First-principles data

Formula  Symmetry  Theory  Result
CrNpMoO$_{6}$ (chromium neptunium molybdenum oxide)  P$\bar{3}$1c, #163  r2SCAN+U  sizes of spin moments (with spin-orbit coupling, Cr) 2.39 μB; sizes of spin moments (with spin-orbit coupling, Np) 1.29 μB; sizes of spin moments (with spin-orbit coupling, Mo) 1.73 μB; net spin moment (with spin-orbit coupling) 6.92 μB per formula unit
Tl6ReCl12  R-3  r2SCAN+rVV10  site moments (Tl) -0.05 μB; site moments (Re) 1.30 μB
SnAgTeSe$_{4}$  Imma, #74  r2SCAN+rVV10  absorption of a small sphere in water (400 to 700 nm) 8.5 μm²/μm³; absorption of a small sphere in water (700 to 1350 nm) 3.5 μm²/μm³
CsGdMnS$_{3}$ (cesium gadolinium manganese sulfide)  Cmcm, #63  r2SCAN+rVV10 shifted to the HSE06 gap  refractive index at 589 nm (along a) 2.32; refractive index at 589 nm (along b) 2.13; refractive index at 589 nm (along c) 2.35